r²SCAN gives CoNi5Pt2 intermetallic (C2/m) an abs(m_spin) on Co (SOC) of 2.07 Bohr magnetons, an abs(m_spin) on Ni (SOC) of 0.86 Bohr magnetons, an abs(m_spin) on Pt (SOC) of 0.40 Bohr magnetons and a total spin magnetic moment with spin-orbit coupling of 6.69 μB per formula unit.

r²SCAN predicts that the lithium magnesium ruthenium hydride LiMg4Ru2H13 (P63/mmc) has an n-type DOS effective mass of 2.0 mₑ, a conduction-band effective DOS at 300 K of 7.2e+19 cm⁻³, an energy separation between the two lowest conduction bands of 0.00 eV, a m_h* of 15 mₑ, a DOS effective mass m*_DOS (holes) of 18 mₑ and a 300 K effective density of valence-band states N_V of 1.9e+21 cm⁻³.

r²SCAN predicts that CrPt8 intermetallic (I4/mmm) has a resistivity–mean free path product along the worst axis of 5.95 ×10⁻¹⁶ Ω m² and a degree of spin polarization of the current of 4 %.

r2SCAN+rVV10 predicts that C4H7KO6 (Cc) has a mean Bader basin volume V_Bader of K of 19.1 Å3, a mean Bader basin volume V_Bader of H of 3.4 Å3, a mean Bader basin volume V_Bader of C of 6.1 Å3 and a mean Bader basin volume V_Bader of O of 16.7 Å3.

r²SCAN gives VCrCo intermetallic (P4/nmm) a DOS at the Fermi level of 0.74 per eV per atom.

r²SCAN predicts that Y4Nb2Zn3C3 (C2/c) has a 4d orbital population per Y atom (occupied states) of 2.1, a band center ε_4d − E_F of occupied Y states of -1.97 eV, a 4d orbital population per Nb atom (occupied states) of 4.1, a band center ε_4d − E_F of occupied Nb states of -2.51 eV, a 3d orbital population per Zn atom (occupied states) of 9.9 and a band center ε_3d − E_F of occupied Zn states of -7.06 eV.

r²SCAN gives CaLa5Al3 intermetallic (P63/mcm) an imaginary part of the interband dielectric function at 3 eV of 8.4 and an imaginary part of the interband dielectric function at 5 eV of 5.8.

r²SCAN gives the promethium rhodium hydride PmRhH6 (R-3m) an in-plane electron effective mass m*_ab of 0.50 mₑ and an electron mass parallel to the c-axis of 0.54 mₑ.